Relaxed structures from a DFT study of Fe at the coincidence interface of Ru(0001) with β-Si3N4(0001)

They can include metastable forms and reference structures, such as a clean host or a free molecule. Learned potentials proposed many of the starting structures, and made any amorphous part.

A periodic cell (FeRu95, net moment 1.9 μB), relaxed in r2SCAN:
96
Lattice="10.8164 0 0 -5.4082 9.3673 0 0 0 12.787" pbc="T T T"
Fe -0.003 1.561 1.065
Ru 2.701 1.564 1.064
Ru 5.406 1.561 1.064
Ru 8.111 1.564 1.064
Ru -1.357 3.899 1.064
Ru 1.353 3.9 1.065
Ru 4.053 3.902 1.064
Ru 6.759 3.902 1.064
Ru -2.706 6.244 1.064
Ru -0.002 6.244 1.064
Ru 2.702 6.244 1.064
Ru 5.407 6.246 1.064
Ru -4.062 8.586 1.064
Ru -1.354 8.586 1.064
Ru 1.35 8.586 1.064
Ru 4.058 8.585 1.064
Ru 1.341 0.785 3.195
Ru 4.055 0.781 3.195
Ru 6.757 0.781 3.195
Ru 9.471 0.786 3.194
Ru -0.002 3.112 3.194
Ru 2.701 3.122 3.192
Ru 5.406 3.122 3.197
Ru 8.111 3.122 3.192
Ru -1.355 5.465 3.195
Ru 1.35 5.465 3.195
Ru 4.054 5.464 3.197
Ru 6.758 5.465 3.196
Ru -2.706 7.805 3.195
Ru -0.003 7.806 3.196
Ru 2.702 7.805 3.195
Ru 5.406 7.807 3.192
Ru -0.002 1.561 5.322
Ru 2.701 1.561 5.326
Ru 5.406 1.561 5.327
Ru 8.111 1.56 5.326
Ru -1.354 3.902 5.325
Ru 1.349 3.902 5.326
Ru 4.053 3.901 5.325
Ru 6.76 3.902 5.325
Ru -2.707 6.244 5.327
Ru -0.002 6.244 5.326
Ru 2.702 6.244 5.327
Ru 5.406 6.246 5.325
Ru -4.058 8.587 5.326
Ru -1.355 8.586 5.326
Ru 1.35 8.586 5.326
Ru 4.054 8.587 5.325
Ru 1.349 0.781 7.458
Ru 4.054 0.781 7.458
Ru 6.758 0.781 7.458
Ru 9.463 0.781 7.458
Ru -0.002 3.121 7.458
Ru 2.7 3.122 7.458
Ru 5.406 3.123 7.458
Ru 8.111 3.121 7.457
Ru -1.355 5.464 7.458
Ru 1.35 5.464 7.458
Ru 4.054 5.464 7.458
Ru 6.758 5.464 7.458
Ru -2.707 7.806 7.458
Ru -0.003 7.806 7.458
Ru 2.702 7.806 7.458
Ru 5.406 7.807 7.458
Ru -0.002 1.561 9.593
Ru 2.701 1.561 9.59
Ru 5.406 1.561 9.588
Ru 8.111 1.561 9.59
Ru -1.354 3.902 9.59
Ru 1.349 3.902 9.591
Ru 4.053 3.901 9.59
Ru 6.76 3.902 9.59
Ru -2.707 6.244 9.588
Ru -0.002 6.244 9.589
Ru 2.703 6.244 9.588
Ru 5.406 6.246 9.59
Ru -4.058 8.587 9.59
Ru -1.354 8.586 9.59
Ru 1.35 8.586 9.59
Ru 4.054 8.587 9.59
Ru 1.342 0.785 11.72
Ru 4.055 0.781 11.72
Ru 6.757 0.781 11.72
Ru 9.471 0.785 11.721
Ru -0.002 3.112 11.722
Ru 2.701 3.122 11.723
Ru 5.406 3.122 11.719
Ru 8.111 3.122 11.724
Ru -1.355 5.465 11.72
Ru 1.351 5.465 11.72
Ru 4.054 5.465 11.719
Ru 6.758 5.465 11.719
Ru -2.706 7.805 11.72
Ru -0.002 7.806 11.719
Ru 2.702 7.805 11.721
Ru 5.406 7.807 11.723

A periodic cell (FeRu96, net moment 0.2 μB), relaxed in r2SCAN:
97
Lattice="10.8164 0 0 -5.4082 9.3673 0 0 0 12.787" pbc="T T T"
Fe 0.468 0.584 0.011
Ru 2.771 1.498 1.088
Ru 5.482 1.503 1.091
Ru 8.173 1.499 1.095
Ru 4.136 3.835 1.077
Ru 6.853 3.846 1.076
Ru -1.279 3.916 1.069
Ru 1.452 3.858 1.081
Ru -2.589 6.184 1.082
Ru 0.092 6.183 1.077
Ru 2.799 6.197 1.078
Ru 5.5 6.167 1.095
Ru -1.272 8.525 1.085
Ru 1.465 8.535 1.081
Ru 4.113 8.499 1.09
Ru -3.901 8.366 1.204
Ru -0.127 1.791 1.506
Ru 1.454 0.718 3.247
Ru 4.134 0.73 3.204
Ru 6.841 0.731 3.219
Ru 2.796 3.071 3.21
Ru 5.505 3.075 3.199
Ru 8.206 3.079 3.228
Ru -1.261 5.428 3.237
Ru 1.461 5.43 3.223
Ru 4.146 5.409 3.211
Ru 6.859 5.404 3.216
Ru 5.492 7.739 3.238
Ru 0.101 7.758 3.208
Ru 2.809 7.758 3.224
Ru 9.482 0.683 3.306
Ru -2.58 7.745 3.264
Ru 0.126 3.226 3.381
Ru 2.809 1.515 5.342
Ru 5.509 1.518 5.33
Ru 4.167 3.857 5.336
Ru 6.861 3.854 5.346
Ru -2.604 6.188 5.35
Ru 2.807 6.2 5.348
Ru 5.51 6.183 5.342
Ru -3.956 8.533 5.345
Ru -1.24 8.541 5.337
Ru 1.452 8.535 5.34
Ru 0.098 1.515 5.356
Ru 8.194 1.52 5.359
Ru -1.277 3.875 5.379
Ru 1.487 3.88 5.383
Ru 0.104 6.204 5.351
Ru 4.156 8.524 5.37
Ru 4.194 0.716 7.435
Ru 2.815 3.112 7.432
Ru 5.503 7.746 7.446
Ru 1.463 0.727 7.459
Ru 6.86 0.724 7.465
Ru 9.568 0.725 7.47
Ru 0.106 3.076 7.473
Ru 5.521 3.078 7.464
Ru 8.217 3.083 7.478
Ru -1.241 5.414 7.484
Ru 1.457 5.422 7.479
Ru 4.165 5.417 7.468
Ru 6.865 5.41 7.475
Ru -2.582 7.741 7.457
Ru 2.799 7.749 7.473
Ru 0.106 7.754 7.469
Ru 2.932 1.607 9.434
Ru -3.951 8.439 9.511
Ru 0.095 1.503 9.568
Ru 5.53 1.507 9.577
Ru 8.197 1.524 9.551
Ru -1.236 3.83 9.611
Ru 1.46 3.842 9.605
Ru 4.171 3.865 9.591
Ru 6.868 3.852 9.607
Ru -2.587 6.175 9.597
Ru 0.11 6.189 9.615
Ru 2.81 6.179 9.604
Ru 5.514 6.196 9.591
Ru -1.237 8.531 9.588
Ru 1.451 8.527 9.6
Ru 4.156 8.51 9.577
Ru 1.817 0.672 11.31
Ru 9.393 0.688 11.609
Ru 4.232 0.734 11.746
Ru 6.848 0.736 11.733
Ru 0.11 3.034 11.727
Ru 8.22 3.046 11.73
Ru 2.816 3.071 11.734
Ru 5.508 3.057 11.738
Ru -1.24 5.384 11.725
Ru 1.453 5.385 11.738
Ru 4.168 5.409 11.738
Ru 6.858 5.421 11.734
Ru -2.589 7.712 11.721
Ru 0.104 7.743 11.739
Ru 2.79 7.731 11.721
Ru 5.505 7.695 11.725

A periodic cell (Ru96), relaxed in r2SCAN:
96
Lattice="10.8164 0 0 -5.4082 9.3673 0 0 0 12.787" pbc="T T T"
Ru 0.102 1.508 1.08
Ru 2.807 1.508 1.08
Ru 5.511 1.508 1.08
Ru 8.215 1.508 1.08
Ru -1.25 3.849 1.08
Ru 1.454 3.849 1.08
Ru 4.159 3.849 1.08
Ru 6.863 3.849 1.08
Ru -2.602 6.191 1.08
Ru 0.102 6.191 1.08
Ru 2.806 6.191 1.08
Ru 5.511 6.191 1.08
Ru -3.954 8.533 1.08
Ru -1.25 8.533 1.08
Ru 1.454 8.533 1.08
Ru 4.159 8.533 1.08
Ru 1.454 0.728 3.211
Ru 4.158 0.728 3.211
Ru 6.862 0.728 3.211
Ru 9.566 0.728 3.211
Ru 0.102 3.069 3.211
Ru 2.806 3.069 3.211
Ru 5.51 3.069 3.211
Ru 8.214 3.069 3.211
Ru -1.25 5.411 3.211
Ru 1.454 5.411 3.211
Ru 4.158 5.411 3.211
Ru 6.862 5.411 3.211
Ru -2.602 7.753 3.211
Ru 0.102 7.753 3.211
Ru 2.806 7.753 3.211
Ru 5.51 7.753 3.211
Ru 0.102 1.508 5.342
Ru 2.807 1.508 5.342
Ru 5.511 1.508 5.342
Ru 8.215 1.508 5.342
Ru -1.25 3.849 5.342
Ru 1.454 3.849 5.342
Ru 4.158 3.849 5.342
Ru 6.863 3.849 5.342
Ru -2.602 6.191 5.342
Ru 0.102 6.191 5.342
Ru 2.806 6.191 5.342
Ru 5.511 6.191 5.342
Ru -3.954 8.533 5.342
Ru -1.25 8.533 5.342
Ru 1.454 8.533 5.342
Ru 4.159 8.533 5.342
Ru 1.454 0.728 7.473
Ru 4.158 0.728 7.473
Ru 6.862 0.728 7.473
Ru 9.566 0.728 7.473
Ru 0.102 3.069 7.473
Ru 2.806 3.069 7.473
Ru 5.51 3.069 7.473
Ru 8.214 3.069 7.473
Ru -1.25 5.411 7.473
Ru 1.454 5.411 7.473
Ru 4.158 5.411 7.473
Ru 6.862 5.411 7.473
Ru -2.602 7.753 7.473
Ru 0.102 7.753 7.473
Ru 2.806 7.753 7.473
Ru 5.51 7.753 7.473
Ru 0.102 1.508 9.605
Ru 2.807 1.508 9.604
Ru 5.511 1.508 9.604
Ru 8.215 1.508 9.604
Ru -1.25 3.849 9.604
Ru 1.454 3.849 9.604
Ru 4.158 3.849 9.604
Ru 6.863 3.849 9.604
Ru -2.602 6.191 9.604
Ru 0.102 6.191 9.604
Ru 2.806 6.191 9.604
Ru 5.511 6.191 9.604
Ru -3.954 8.533 9.604
Ru -1.25 8.533 9.604
Ru 1.454 8.533 9.604
Ru 4.159 8.533 9.604
Ru 1.454 0.728 11.735
Ru 4.158 0.728 11.735
Ru 6.862 0.728 11.735
Ru 9.566 0.728 11.735
Ru 0.102 3.069 11.735
Ru 2.806 3.069 11.735
Ru 5.51 3.069 11.735
Ru 8.214 3.069 11.736
Ru -1.25 5.411 11.735
Ru 1.454 5.411 11.735
Ru 4.158 5.411 11.735
Ru 6.862 5.411 11.735
Ru -2.602 7.753 11.735
Ru 0.102 7.753 11.735
Ru 2.806 7.753 11.735
Ru 5.51 7.753 11.736

A periodic cell (FeN96Ru149Si72, net moment 1.8 μB), relaxed in r2SCAN with the first 67 atoms held:
318
Lattice="13.5215 0 0 -6.7608 11.71 0 0 0 24.551" pbc="T T T"
Ru 2.24 0.791 0.638
Ru 4.955 5.45 0.638
Ru -3.128 5.488 0.618
Ru -0.438 5.472 0.638
Ru 6.314 7.772 0.618
Ru -3.189 10.163 0.618
Ru 4.944 0.763 0.735
Ru -0.457 0.888 0.662
Ru -1.814 3.144 0.735
Ru 6.22 3.066 0.662
Ru 9.002 3.11 0.68
Ru 7.588 5.405 0.707
Ru -1.715 7.775 0.707
Ru 0.995 7.759 0.662
Ru 3.627 7.806 0.735
Ru -0.434 10.147 0.68
Ru -5.877 10.243 0.707
Ru 4.95 10.166 0.68
Ru 7.614 0.785 0.839
Ru 10.392 0.82 0.839
Ru 3.578 3.05 0.823
Ru 0.849 3.183 0.823
Ru 2.329 5.48 0.823
Ru -4.508 7.808 0.788
Ru 2.273 10.108 0.839
N 11.282 1.07 21.818
N 2.063 1.39 21.819
N 6.953 1.432 21.818
N 4.525 4.998 21.819
N 0.169 5.326 21.819
N 8.827 5.316 21.804
N -2.257 8.893 21.804
N 2.044 9.211 21.818
N 6.948 9.215 21.804
Si 9.543 3.704 21.879
Si -1.563 5.524 21.944
Si 5.563 6.399 21.944
Si 5.194 9.401 21.879
Si -1.219 10.318 21.879
Si -4.003 11.5 21.944
N 4.497 0.027 22.009
Si 5.221 1.648 21.953
Si -1.186 2.462 21.953
N -2.228 3.9 22.009
Si 2.723 7.603 21.953
N 4.488 7.787 22.009
N 9.013 0.001 23.216
Si 10.805 0.17 23.215
Si 7.971 1.469 23.215
N 8.974 2.833 23.203
N 2.252 3.904 23.213
Si 8.375 6.158 23.232
N -4.508 7.808 23.184
Si -2.761 8.08 23.232
Si 7.904 9.185 23.232
Si 1.502 10.075 23.215
N -0.181 10.261 23.203
N 4.724 10.329 23.203
Si 1.597 2.174 23.281
Si 4.079 4.202 23.281
Si 1.082 5.337 23.281
N -0.166 2.264 23.372
N 4.882 2.631 23.372
N -2.109 6.414 23.38
N 6.606 6.427 23.38
N 2.041 6.818 23.372
N -4.501 10.583 23.38
Ru 10.34 3.92 2.739
Ru 4.984 8.602 2.737
Ru -1.804 10.9 2.738
Ru 0.914 1.541 2.78
Ru 3.595 1.508 2.808
Ru 6.289 1.571 2.789
Ru 11.734 1.578 2.79
Ru -0.494 3.938 2.809
Ru 2.253 3.904 2.821
Ru 4.968 3.925 2.781
Ru 7.65 3.889 2.763
Ru -1.827 6.235 2.846
Ru 0.878 6.245 2.781
Ru 9.011 6.202 2.758
Ru 3.657 6.265 2.809
Ru 6.313 6.27 2.849
Ru -3.117 8.608 2.759
Ru -0.432 8.587 2.765
Ru 2.259 8.567 2.788
Ru 7.625 8.613 2.758
Ru -4.487 10.916 2.845
Ru 6.3 10.947 2.765
Ru 8.994 1.582 2.865
Ru 0.895 10.902 2.865
Ru 3.633 10.94 2.865
Ru 2.248 0.776 4.911
Ru 4.959 0.772 4.938
Ru 7.645 0.778 4.937
Ru 10.367 0.793 4.937
Ru 13.065 0.78 4.93
Ru 0.885 3.115 4.927
Ru 3.615 3.113 4.93
Ru 6.308 3.12 4.936
Ru 9.013 3.142 4.927
Ru 11.704 3.12 4.939
Ru -0.456 5.468 4.911
Ru 2.25 5.478 4.929
Ru 4.961 5.463 4.914
Ru 7.661 5.456 4.908
Ru 10.354 5.452 4.926
Ru -1.802 7.815 4.906
Ru 0.901 7.805 4.929
Ru 3.607 7.814 4.943
Ru 6.301 7.817 4.921
Ru 9.011 7.805 4.914
Ru -3.146 10.145 4.924
Ru -0.472 10.14 4.926
Ru 2.26 10.135 4.936
Ru 4.971 10.135 4.928
Ru 7.649 10.148 4.908
Ru 2.25 3.903 7.048
Ru 9.013 6.261 7.045
Ru 7.671 8.572 7.044
Ru 11.735 1.546 7.096
Ru 0.898 1.565 7.095
Ru 3.607 1.581 7.097
Ru 6.313 1.585 7.097
Ru 9.02 1.564 7.096
Ru -0.439 3.889 7.096
Ru 4.954 3.9 7.09
Ru 7.67 3.903 7.071
Ru 10.371 3.885 7.079
Ru 0.904 6.242 7.093
Ru 3.586 6.242 7.091
Ru 6.313 6.24 7.091
Ru -1.805 6.253 7.083
Ru -3.174 8.584 7.053
Ru -0.454 8.597 7.067
Ru 2.235 8.578 7.096
Ru 4.942 8.587 7.076
Ru -4.516 10.927 7.085
Ru -1.796 10.944 7.073
Ru 0.897 10.934 7.089
Ru 3.604 10.923 7.096
Ru 6.3 10.922 7.075
Ru 2.249 0.8 9.167
Ru 7.664 0.794 9.219
Ru 10.372 0.768 9.227
Ru 4.961 0.854 9.214
Ru -1.747 3.077 9.214
Ru 9.01 3.116 9.219
Ru -0.438 5.456 9.166
Ru 4.946 5.459 9.172
Ru 7.697 5.473 9.178
Ru 10.343 5.466 9.151
Ru 0.855 7.802 9.247
Ru 3.538 7.768 9.219
Ru 6.323 7.793 9.158
Ru 9.009 7.803 9.239
Ru -1.828 7.865 9.152
Ru -3.155 10.134 9.152
Ru 2.236 10.142 9.22
Ru 4.946 10.141 9.222
Ru 7.618 10.089 9.158
Ru -0.446 10.156 9.211
Ru 13.091 0.739 9.253
Ru 0.897 3.086 9.264
Ru 3.632 3.141 9.264
Ru 6.324 3.168 9.253
Ru 2.218 5.477 9.263
Ru -1.857 6.283 11.114
Fe 6.369 6.28 11.103
Ru -4.522 10.869 11.116
Ru 10.502 3.909 11.222
Ru 4.912 8.43 11.222
Ru -1.875 11.038 11.219
Ru 11.726 1.415 11.293
Ru 9.036 1.514 11.274
Ru 6.428 1.644 11.286
Ru 2.245 3.897 11.258
Ru 7.672 4.027 11.341
Ru 9.045 6.197 11.313
Ru -3.116 8.64 11.314
Ru -0.551 8.572 11.325
Ru 2.124 8.645 11.289
Ru 7.604 8.575 11.314
Ru 6.382 10.846 11.34
Ru 3.546 10.923 11.276
Ru 0.931 10.977 11.27
Ru 0.974 1.502 11.359
Ru 3.574 1.669 11.383
Ru -0.349 3.893 11.382
Ru 4.98 3.997 11.35
Ru 0.823 6.214 11.355
Ru 3.529 6.16 11.377
N 2.106 1.393 13.222
N 4.525 5.043 13.205
N 0.153 5.297 13.221
N 8.654 5.283 13.214
Si 5.638 6.399 13.248
N -2.146 8.771 13.226
N 7.007 9.371 13.224
N 11.317 1.219 13.327
N 6.824 1.384 13.319
Si 5.114 1.551 13.327
Si -1.209 2.617 13.331
Si 9.377 3.723 13.305
Si -1.58 5.593 13.282
Si 2.873 7.557 13.328
N 2.173 9.127 13.322
Si 5.299 9.544 13.303
Si -1.146 10.167 13.309
Si -4.044 11.453 13.281
N 11.139 3.982 13.358
N 4.643 7.888 13.352
N -2.248 11.566 13.357
N 2.263 3.912 14.509
N 9.02 0.005 14.552
Si 10.771 0.26 14.628
Si 7.921 1.392 14.626
Si 1.575 2.302 14.617
Si 4.001 4.125 14.606
Si 1.207 5.306 14.615
Si 8.282 6.209 14.632
N -4.503 7.81 14.573
Si -2.749 7.976 14.639
Si 7.998 9.249 14.637
Si 1.606 10.071 14.627
N -0.17 2.527 14.725
N 4.677 2.5 14.719
N 8.935 2.834 14.705
N -2.042 6.395 14.745
N 6.559 6.39 14.72
N 2.272 6.707 14.722
N -0.151 10.229 14.707
N 4.749 10.37 14.705
N -4.509 10.652 14.745
N 4.521 0.007 16.108
N 11.273 1.061 16.115
N 2.027 1.437 16.096
N 6.976 1.427 16.113
Si 5.226 1.629 16.139
Si -1.201 2.478 16.143
Si 9.501 3.714 16.114
N 11.267 3.898 16.11
N 4.517 4.946 16.087
N 0.232 5.344 16.094
N 8.783 5.333 16.084
Si -1.53 5.512 16.142
Si 5.542 6.388 16.128
Si 2.748 7.619 16.141
N 4.504 7.82 16.105
N -2.242 8.85 16.09
N 2.045 9.234 16.114
N 6.988 9.25 16.088
Si 5.229 9.441 16.114
Si -1.198 10.279 16.116
Si -4 11.536 16.142
N 9.017 0.004 17.529
Si 10.775 0.197 17.538
Si 7.97 1.429 17.537
Si 1.542 2.292 17.537
N 2.258 3.909 17.516
Si 4.015 4.098 17.531
Si 1.215 5.335 17.536
Si 8.299 6.195 17.523
N -4.504 7.81 17.516
Si -2.746 7.997 17.527
Si 7.977 9.24 17.526
Si 1.545 10.095 17.539
N -0.217 2.464 17.582
N 4.744 2.489 17.578
N 8.998 2.87 17.551
N -2.012 6.384 17.576
N 6.535 6.366 17.567
N 2.243 6.772 17.579
N -0.217 10.265 17.554
N 4.748 10.296 17.552
N -4.516 10.683 17.576
N 4.506 0.006 19.027
N 11.289 1.038 18.981
N 2.019 1.426 18.982
N 6.983 1.454 18.979
Si 5.222 1.624 19.024
Si -1.206 2.478 19.026
Si 9.514 3.718 18.988
N -2.25 3.907 19.028
N 4.523 4.942 18.978
N 8.776 5.328 18.964
N 0.225 5.352 18.981
Si -1.536 5.522 19.021
Si 5.551 6.382 19.015
Si 2.749 7.618 19.026
N 4.508 7.807 19.025
N -2.238 8.844 18.967
N 2.015 9.227 18.981
N 6.986 9.256 18.965
Si 5.223 9.424 18.987
Si -1.212 10.288 18.988
Si -4.01 11.526 19.022
N 9.014 0.002 20.439
Si 10.777 0.182 20.407
Si 7.976 1.439 20.407
Si 1.54 2.288 20.418
N 9.018 2.869 20.418
N 2.254 3.906 20.439
Si 4.013 4.097 20.415
Si 1.209 5.333 20.418
Si 8.297 6.196 20.395
N -4.507 7.809 20.416
Si -2.752 7.994 20.396
Si 7.976 9.236 20.397
Si 1.528 10.095 20.408
N -0.231 10.283 20.42
N 4.734 10.275 20.418
N -0.216 2.464 20.471
N 4.737 2.488 20.469
N -2.029 6.383 20.466
N 6.54 6.375 20.463
N 2.241 6.765 20.469
N -4.512 10.668 20.465

A periodic cell (FeN96Ru149Si72, net moment 2.4 μB), relaxed in r2SCAN with the first 67 atoms held:
318
Lattice="13.5215 0 0 -6.7608 11.71 0 0 0 24.551" pbc="T T T"
Ru 2.24 0.791 0.638
Ru 4.955 5.45 0.638
Ru -3.128 5.488 0.618
Ru -0.438 5.472 0.638
Ru 6.314 7.772 0.618
Ru -3.189 10.163 0.618
Ru 4.944 0.763 0.735
Ru -0.457 0.888 0.662
Ru -1.814 3.144 0.735
Ru 6.22 3.066 0.662
Ru 9.002 3.11 0.68
Ru 7.588 5.405 0.707
Ru -1.715 7.775 0.707
Ru 0.995 7.759 0.662
Ru 3.627 7.806 0.735
Ru -0.434 10.147 0.68
Ru -5.877 10.243 0.707
Ru 4.95 10.166 0.68
Ru 7.614 0.785 0.839
Ru 10.392 0.82 0.839
Ru 3.578 3.05 0.823
Ru 0.849 3.183 0.823
Ru 2.329 5.48 0.823
Ru -4.508 7.808 0.788
Ru 2.273 10.108 0.839
N 11.282 1.07 21.818
N 2.063 1.39 21.819
N 6.953 1.432 21.818
N 4.525 4.998 21.819
N 0.169 5.326 21.819
N 8.827 5.316 21.804
N -2.257 8.893 21.804
N 2.044 9.211 21.818
N 6.948 9.215 21.804
Si 9.543 3.704 21.879
Si -1.563 5.524 21.944
Si 5.563 6.399 21.944
Si 5.194 9.401 21.879
Si -1.219 10.318 21.879
Si -4.003 11.5 21.944
N 4.497 0.027 22.009
Si 5.221 1.648 21.953
Si -1.186 2.462 21.953
N -2.228 3.9 22.009
Si 2.723 7.603 21.953
N 4.488 7.787 22.009
N 9.013 0.001 23.216
Si 10.805 0.17 23.215
Si 7.971 1.469 23.215
N 8.974 2.833 23.203
N 2.252 3.904 23.213
Si 8.375 6.158 23.232
N -4.508 7.808 23.184
Si -2.761 8.08 23.232
Si 7.904 9.185 23.232
Si 1.502 10.075 23.215
N -0.181 10.261 23.203
N 4.724 10.329 23.203
Si 1.597 2.174 23.281
Si 4.079 4.202 23.281
Si 1.082 5.337 23.281
N -0.166 2.264 23.372
N 4.882 2.631 23.372
N -2.109 6.414 23.38
N 6.606 6.427 23.38
N 2.041 6.818 23.372
N -4.501 10.583 23.38
Ru 10.341 3.922 2.738
Ru 4.985 8.603 2.737
Ru -1.804 10.901 2.738
Ru 0.916 1.541 2.777
Ru 3.595 1.508 2.806
Ru 6.29 1.57 2.788
Ru 11.735 1.579 2.788
Ru -0.494 3.942 2.806
Ru 2.254 3.905 2.825
Ru 4.969 3.928 2.779
Ru 7.65 3.891 2.764
Ru -1.825 6.235 2.846
Ru 0.877 6.246 2.778
Ru 9.012 6.203 2.758
Ru 3.659 6.265 2.808
Ru 6.312 6.271 2.844
Ru -3.116 8.608 2.758
Ru -0.431 8.588 2.765
Ru 2.259 8.568 2.787
Ru 7.626 8.614 2.757
Ru -4.486 10.918 2.845
Ru 6.301 10.948 2.764
Ru 8.995 1.583 2.865
Ru 0.895 10.903 2.864
Ru 3.634 10.941 2.864
Ru 2.249 0.779 4.918
Ru 4.962 0.771 4.935
Ru 7.647 0.78 4.935
Ru 10.37 0.795 4.934
Ru 13.066 0.783 4.926
Ru 0.887 3.117 4.925
Ru 3.617 3.117 4.927
Ru 6.311 3.12 4.927
Ru 9.016 3.144 4.923
Ru 11.706 3.122 4.936
Ru -0.452 5.47 4.917
Ru 2.253 5.479 4.926
Ru 4.962 5.464 4.919
Ru 7.666 5.458 4.907
Ru 10.356 5.454 4.923
Ru -4.508 7.807 4.906
Ru -1.8 7.816 4.905
Ru 0.902 7.809 4.926
Ru 3.61 7.818 4.935
Ru 6.303 7.82 4.922
Ru -3.143 10.147 4.922
Ru -0.471 10.142 4.924
Ru 2.262 10.137 4.934
Ru 4.973 10.136 4.924
Ru 7.65 10.15 4.907
Ru 9.021 6.265 7.048
Ru -3.17 8.586 7.047
Ru 7.676 8.578 7.048
Ru 0.903 1.562 7.082
Ru 3.611 1.578 7.089
Ru 6.316 1.585 7.096
Ru 9.022 1.566 7.093
Ru 11.739 1.551 7.097
Ru -0.44 3.896 7.089
Ru 2.255 3.906 7.06
Ru 4.96 3.905 7.081
Ru 7.673 3.902 7.07
Ru 10.377 3.889 7.073
Ru 0.902 6.249 7.082
Ru 3.594 6.245 7.088
Ru 6.318 6.243 7.086
Ru -1.799 6.255 7.085
Ru -0.45 8.599 7.068
Ru 2.235 8.582 7.095
Ru 4.943 8.591 7.074
Ru -4.512 10.93 7.086
Ru -1.793 10.947 7.074
Ru 0.898 10.935 7.089
Ru 3.607 10.927 7.091
Ru 6.304 10.928 7.067
Ru -0.427 0.747 9.248
Ru 2.251 0.811 9.169
Ru 7.666 0.796 9.22
Ru 10.377 0.773 9.22
Ru 4.966 0.855 9.214
Ru -1.744 3.082 9.215
Ru 0.918 3.099 9.236
Ru 9.021 3.116 9.215
Ru 3.621 3.151 9.237
Ru 6.329 3.162 9.246
Ru -0.425 5.455 9.171
Ru 2.223 5.466 9.235
Ru 4.936 5.45 9.169
Ru 7.728 5.457 9.157
Ru 10.351 5.47 9.15
Ru -4.507 7.809 9.236
Ru 0.861 7.808 9.246
Ru 3.538 7.779 9.214
Ru 6.322 7.818 9.151
Ru -1.827 7.868 9.155
Ru -3.151 10.134 9.15
Ru 2.24 10.146 9.219
Ru 7.622 10.098 9.156
Ru -0.448 10.159 9.213
Ru 4.949 10.15 9.214
Ru -1.843 6.282 11.114
Ru 6.365 6.268 11.114
Ru -4.516 10.879 11.113
Ru 10.514 3.917 11.225
Ru 4.895 8.459 11.226
Ru -1.881 11.049 11.225
Ru 11.729 1.42 11.29
Ru 9.04 1.508 11.272
Ru 6.43 1.645 11.289
Fe 2.255 3.905 11.256
Ru 7.677 4.007 11.334
Ru 0.827 6.218 11.35
Ru 9.042 6.189 11.309
Ru -3.114 8.641 11.311
Ru -0.544 8.557 11.326
Ru 7.598 8.596 11.311
Ru 2.128 8.653 11.29
Ru 3.548 10.939 11.269
Ru 6.394 10.867 11.33
Ru 0.936 10.978 11.268
Ru 0.972 1.515 11.351
Ru 3.558 1.67 11.374
Ru -0.326 3.903 11.377
Ru 4.969 3.989 11.35
Ru 3.535 6.151 11.373
N 2.103 1.396 13.224
N 4.504 5.028 13.224
N 0.156 5.29 13.223
N 8.664 5.285 13.224
N -2.153 8.768 13.226
N 7.005 9.372 13.225
N 11.313 1.214 13.321
N 6.816 1.387 13.32
Si 5.105 1.555 13.329
Si -1.206 2.611 13.327
Si 9.379 3.723 13.307
Si -1.576 5.587 13.284
Si 5.625 6.379 13.284
Si 2.863 7.548 13.329
N 2.156 9.116 13.322
Si 5.295 9.534 13.307
Si -1.155 10.165 13.309
Si -4.049 11.458 13.284
N 11.142 3.977 13.358
N 4.633 7.88 13.357
N -2.253 11.567 13.358
N 9.014 0.002 14.549
N 2.254 3.905 14.54
Si 10.766 0.257 14.626
Si 7.917 1.391 14.626
Si 1.571 2.299 14.622
Si 3.987 4.116 14.621
Si 1.204 5.299 14.621
Si 8.277 6.206 14.638
N -4.508 7.807 14.576
Si -2.754 7.971 14.639
Si 7.996 9.246 14.639
Si 1.599 10.066 14.626
N -0.176 2.519 14.726
N 4.669 2.494 14.726
N 8.935 2.83 14.706
N -2.043 6.391 14.745
N 6.555 6.382 14.745
N 2.267 6.702 14.726
N -0.157 10.227 14.706
N 4.744 10.366 14.705
N -4.513 10.65 14.745
N 4.518 0.003 16.111
N 11.268 1.058 16.113
N 2.022 1.431 16.099
N 6.972 1.425 16.113
Si 5.221 1.624 16.143
Si -1.206 2.474 16.142
Si 9.498 3.712 16.116
N 11.264 3.895 16.111
N 4.511 4.941 16.099
N 0.227 5.342 16.099
N 8.782 5.33 16.09
Si -1.534 5.51 16.144
Si 5.537 6.382 16.144
Si 2.744 7.615 16.143
N 4.5 7.817 16.111
N -2.246 8.846 16.09
N 2.041 9.231 16.114
N 6.984 9.248 16.09
Si 5.225 9.437 16.116
Si -1.202 10.275 16.117
Si -4.004 11.532 16.144
N 9.014 0.001 17.529
Si 10.771 0.195 17.538
Si 7.967 1.426 17.538
Si 1.539 2.289 17.539
N 2.253 3.905 17.527
Si 4.01 4.094 17.539
Si 1.211 5.331 17.539
Si 8.296 6.192 17.528
N -4.508 7.808 17.518
Si -2.75 7.994 17.528
Si 7.973 9.237 17.528
Si 1.542 10.092 17.538
N -0.22 2.46 17.581
N 4.741 2.485 17.582
N 8.996 2.867 17.553
N -2.016 6.382 17.578
N 6.533 6.363 17.578
N 2.239 6.769 17.582
N -0.22 10.262 17.553
N 4.744 10.294 17.553
N -4.519 10.679 17.578
N 4.504 0.003 19.029
N 11.286 1.036 18.981
N 2.016 1.423 18.984
N 6.981 1.452 18.981
Si 5.22 1.621 19.026
Si -1.208 2.477 19.026
Si 9.512 3.716 18.989
N -2.252 3.905 19.029
N 4.52 4.941 18.984
N 8.775 5.326 18.967
N 0.222 5.35 18.983
Si -1.538 5.521 19.023
Si 5.548 6.38 19.022
Si 2.747 7.616 19.026
N 4.506 7.805 19.029
N -2.24 8.842 18.967
N 2.013 9.226 18.981
N 6.984 9.255 18.967
Si 5.22 9.422 18.988
Si -1.213 10.286 18.989
Si -4.012 11.523 19.023
N 9.013 0.001 20.439
Si 10.776 0.181 20.407
Si 7.976 1.438 20.407
Si 1.538 2.287 20.418
N 9.018 2.867 20.419
N 2.252 3.905 20.443
Si 4.011 4.095 20.418
Si 1.209 5.332 20.418
Si 8.296 6.195 20.397
N -4.508 7.808 20.417
Si -2.753 7.993 20.397
Si 7.975 9.235 20.397
Si 1.528 10.094 20.408
N -0.231 10.281 20.42
N 4.733 10.274 20.419
N -0.217 2.463 20.471
N 4.736 2.486 20.471
N -2.03 6.382 20.467
N 6.54 6.375 20.467
N 2.239 6.764 20.471
N -4.513 10.667 20.467
